DFT results

| formula | case | functional | remark | thermodynamic charge-state transition energy (-1/-2) measured from the valence band top of amorphous HfO₂ [eV] |
|---|---|---|---|---|
| Nb substituting for Hf near the a-HfO₂/a-SiO₂ interface | 0.2 Å into the amorphous HfO2 from interface 2, at a site bonded to 7 O | HISS | one site in one model; a metastable level in HSE06; not converged with the cell's size; the same calculation in HSE06 missed its lab check | 5.27 |